{"compound": "intermetallic Ba2RhAg", "space_group": "No. 160", "method": "r2SCAN+rVV10", "interband ε2 at 0.5 eV": 53, "interband ε2 at 0.75 eV": 34, "interband ε2 at 1 eV": 19, "interband ε2 at 1.25 eV": 12, "interband ε2 at 1.5 eV": 11, "interband ε2 at 2 eV": 13}